| formula | space group | case | method | remark | binding energy of interstitial Ar to the vacancy (positive if they attract, without zero-point energy) [eV] | binding energy of interstitial Ar to the vacancy (positive if they attract, with zero-point energy) [eV] |
|---|---|---|---|---|---|---|
| Al3Sc | Pm-3m | Ar trapped at a vacancy of Al, Ar next to 4 Sc and 8 Al | r2SCAN meta-GGA | not checked against measurements; the small cell strains the interstitial, raising its energy | 3.69 | 3.69 |